HSE06 + SOC predicts that Bi₈Te₉ [R3̄m] has a S (undoped, 300 K) of 32 μV K⁻¹, a S (undoped, 600 K) of -12 μV K⁻¹ and a S (undoped, 900 K) of -40 μV K⁻¹. DFT-r2SCAN gives V4Al23 [P63/mmc] (at 600 K) (remark: metallic, and in good metals electrons carry most of the heat; the lattice part leaves out scattering by electrons, so may be too high) a κ_lat (a axis) of 2.2 W m-1 K-1, a lattice thermal conductivity along the b axis of 2.2 W m-1 K-1 and a lattice thermal conductivity κ_l in the c direction of 2.1 W m-1 K-1. DFT-r2SCAN predicts that BaInGaF₆ [P3m1] has a Ba RMS displacement per axis at 0 K of 0.042 angstrom, an In RMS displacement per axis at 0 K of 0.050 angstrom, a Ga RMS displacement per axis at 0 K of 0.041 angstrom and a F RMS displacement per axis at 0 K of 0.071 angstrom. DFT-r2SCAN gives HoMoB₄ [Pbam] (at T = 600 K) a frequency at which the normalised accumulated lattice thermal conductivity reaches 50% of 77 1/cm and a frequency at which the normalised accumulated lattice thermal conductivity reaches 90% of 205 1/cm. DFT-r2SCAN gives Sc₆Sn₂O [P3̄m1] a Sc RMS displacement per axis at 298 K of 0.084 angstrom, a Sn RMS displacement per axis at 298 K of 0.079 angstrom and an O RMS displacement per axis at 298 K of 0.083 angstrom. DFT-r2SCAN predicts that Ba₃Nb₄O₁₂ [Im3̄m] has a heat of formation of -3.11 eV/atom. r²SCAN+rVV10 gives SrIn2P2 [P63/mmc] an rms thermal displacement of Sr atoms parallel to c at 298 K of 0.101 angstrom, a r.m.s. amplitude of thermal vibration of Sr transverse to the c-axis at T = 298 K of 0.090 angstrom, an rms thermal displacement of In atoms parallel to c at 298 K of 0.090 angstrom, a r.m.s. amplitude of thermal vibration of In transverse to the c-axis at T = 298 K of 0.097 angstrom, an rms thermal displacement of P atoms parallel to c at 298 K of 0.095 angstrom and a r.m.s. amplitude of thermal vibration of P transverse to the c-axis at T = 298 K of 0.084 angstrom. r²SCAN + SOC gives AgCuZnGeTe₄ [I4̄] (remark: The undoped crystal's own electrons and holes change the coefficient by 10 μV/K or more up to 10²⁰ per cm³ at 300 K, up to 10²⁰ at 600 K and up to 10²⁰ at 900 K, and the second set's often at heavier doping and lower temperature too. Those values, of which some even have their sign reversed, hang on the overlap, and on giving electrons and holes the same relaxation time. r2SCAN can close a real gap. HSE06 gives these bands a gap of 0.19 eV) an intrinsic a-axis thermopower at 300 K of -12 μV K⁻¹, an intrinsic a-axis thermopower at 600 K of -23 μV K⁻¹, an intrinsic a-axis thermopower at 900 K of -26 μV K⁻¹, an intrinsic S_cc(300 K) of 6 μV K⁻¹, an intrinsic S_cc(600 K) of 17 μV K⁻¹ and an intrinsic S_cc(900 K) of 38 μV K⁻¹.